Within HSEsol, OS₅Te₂₄Zn₃₀ (space group No. 1) is found to have a calculated band-gap energy (incl. SOC) of 1.26 eV, a density of 5.63 g/cc and an energy relative to the most stable decomposition products of 50 meV per atom.
Ga₁₁In₁₂P₂₃Si₂ (space group No. 156) was studied in r²SCANh, where its calculated band-gap energy (incl. SOC) equals 0.57 eV, its density equals 4.41 g/cc and its energy relative to the most stable decomposition products equals 70 meV per atom.
Within r²SCANh, Cd₁₆Mg₈O₃₂PdZn₇ (space group No. 12) is found to have a calculated band-gap energy (incl. SOC) of 0.73 eV, a density of 7.08 g/cc and an energy relative to the most stable decomposition products of 95 meV per atom.
Ba24In15SbP32 (space group P1) was studied in DFT (r2SCAN), where its calculated band-gap energy (incl. SOC) equals 0.85 eV.
Within hybrid DFT (HSE06), AgK₇O₄₈Te₈V₈ (space group No. 147) is found to have a calculated band-gap energy (incl. SOC) of 2.29 eV.
C₁₂K₂₃N₂₄Tl (space group No. 8) was studied in hybrid DFT (HSE06), where its calculated band-gap energy (incl. SOC) equals 3.80 eV.
Ca₄Li₁₀NaNbS₂₀Si₄ (space group No. 23) was studied in hybrid DFT (HSE06), where its calculated band-gap energy (incl. SOC) equals 2.56 eV.
HgO₈Sr₇ (space group No. 225) was studied in hybrid DFT (HSE06), where its calculated band-gap energy (incl. SOC) equals 2.64 eV.